First-principles data

Compound  System  Functional  Remark  Initial-state chemical shift of the O 1s binding energy from its mean in the defect-free film [eV]  Change in the atom's initial-state O 1s binding energy on introducing the defect [eV]
amorphous InGaZnO4  O atom (bonded to 1 Ga and 2 Zn; 3.71 Å from the defect) at an O vacancy holding one H (charge -1; as H on metal; the missing O was bonded to 2 Ga and 1 Zn; nearest metals Ga at 1.6 Å, Zn at 1.6 Å, Ga at 1.9 Å, Zn at 3.6 Å and Ga at 3.8 Å)  r2SCAN  not checked against measurements; a learned potential made the glass; metals trap two of the electrons, and in HSE06 such forms are almost never as stable as charge +1; includes a lasting rearrangement of the glass; without the cell's charged background, about 0.2 eV higher per unit of positive charge; with the core hole its sign may differ  -0.34  -0.01